Calculated properties

* CaO:Be (rock salt, 1 Be_Ca in 16 f.u.), at equilibrium lattice parameters: r2SCAN+rVV10 (remark: not checked against measurements) energy relative to 0.937 rock-salt CaO + 0.063 wurtzite BeO 125.5 meV per formula unit